Calculated properties

Formula; Symmetry; Method; Remark; CdAt2–ZnAt2 mixing energy (P-3m1 endmembers as reference) [meV atom⁻¹]
monoclinic ZnCdAt4; #10; HISS+SOC; doubtful: it includes the strain energy of another functional's geometry; 4.961